compound, space group, functional, calculated density [g/cm3], energy relative to competing phases [meV atom⁻¹], cohesive energy [eV/atom], DOS at E_F [per eV per atom]
L21 Ir₂MnGa, -, r²SCAN, 15.25, -15, 5.58, 0.43
BaCo₂SnN₂, "P2₁/c, monoclinic", r²SCAN, 6.15, 1, 4.40, 0.28